Computed values

Formula	Space group	Method	Remark	Result
monoclinic Cu₂Ir	C2/m	r2SCAN	-	states at the Fermi level 0.52 per eV per atom
cubic PbAgCs₂F₆	Fm-3m	r2SCAN	-	states at the Fermi level 0.16 per eV per atom
hexagonal CoHfC	P-62m	r2SCAN	-	quadrupole coupling size (Co) 5.68 MHz; highest NQR line (Co) 1.22 MHz
tetragonal Ga₄Ru₅Mn	P4/mmm	r2SCAN	metallic, and in good metals electrons carry most of the heat	bulk over shear modulus 2.01; longitudinal sound speed 5.97 km/s; transverse sound speed 3.27 km/s; mean sound speed 3.64 km/s; Debye temperature 456 K; minimum lattice thermal conductivity 1.2 W/(m K)
rhombohedral AgTl₄Na₃I₈	R-3m	r²SCAN+rVV10	-	calculated band gap 2.49 eV
monoclinic AuLi₂K₃F₉	C2/m	r2SCAN	-	hole mass (at 22° from c) 25 m_e; hole mass (along b) 40 m_e
tetragonal Al₂FeMn	P4/mmm	r2SCAN	-	log moment slope with log volume 0.87; hydrostatic bulk modulus 119 GPa
CuTaO3F	P-1	r²SCAN shifted to the HSE06 gap	-	refractive index at 589 nm (at 42° from a) 1.81; refractive index at 589 nm (at 48° from a) 1.94; refractive index at 589 nm (at 6° from c) 2.06
orthorhombic AlAg₂Ba₆	Immm	r2SCAN	-	magnetic moment 0.01 μB/atom
rhombohedral NpBi₆O₁₂	R-3	r²SCAN shifted to the HSE06 gap	-	refractive index at long wavelengths 2.31; electronic permittivity 5.35; refractive index at 589 nm 2.41; birefringence at long wavelengths 0.043; birefringence at 589 nm 0.051; Abbe number 18
CaAuZn5	Pnma	r2SCAN	-	plasma frequency 2.79 eV; rms Fermi velocity 5.51 ×10⁵ m/s; resistivity times mean free path 37.9 ×10⁻¹⁶ Ω m²; lowest plasma frequency 2.48 eV; highest plasma frequency 3.11 eV; resistivity times mean free path along best axis 31.4 ×10⁻¹⁶ Ω m²
tetragonal NiV₂Ge	P4/mmm	r2SCAN	-	magnetic moment 0.00 μB/atom
monoclinic PuPbK₂Cl₈	P2/m	r²SCAN+U	-	volume 34.1 Å³/atom
monoclinic PaTlSiO₅	C2/c	r2SCAN	-	electron density of states mass 29 m_e; effective density of conduction states at 300 K 4e+21 per cm³; distance to the next conduction band 0.00 eV; hole mass 1.8 m_e; hole density of states mass 1.9 m_e; effective density of valence states at 300 K 6.4e+19 per cm³
tetragonal U₄LuO₄S₅	I4/mmm	r2SCAN	metallic, and in good metals electrons carry most of the heat	bulk over shear modulus 1.81; longitudinal sound speed 4.52 km/s; transverse sound speed 2.55 km/s; mean sound speed 2.83 km/s; Debye temperature 322 K; minimum lattice thermal conductivity 0.78 W/(m K)
orthorhombic CeCsSiSe₄	P2₁2₁2₁	r²SCAN+rVV10 shifted to the HSE06 gap	-	onset of direct absorption at 1 per μm 3.17 eV; calculated onset above band gap 0.10 eV; onset of direct absorption at 10 per μm 5.11 eV; direct absorption at 589 nm 0.00 per μm; efficiency of an ideal solar cell 0.5 μm thick by direct absorption 1.2 %